the reaction cyclo[C(C(CH)(CH3))CHCHC(CH2)CHCH]* → cyclo[C(C(C)(CH3))CHCHC(CH2)CHCH]* + H* on Ru(0001) by r2SCAN+rVV10//rev-vdW-DF2 (remark: not checked against measurements) -> reaction energy (each species adsorbed separately) -0.38 eV
the reaction MoF6* + B* → MoF5* + BF* on Mo(110) precovered with 23.2 B per nm², 1.12 nm² cell by r2SCAN+rVV10//rev-vdW-DF2 (remark: this method puts whole depositions too far uphill; a ligand has nearly left the adsorbed molecule) -> reaction energy (each species adsorbed separately) -2.20 eV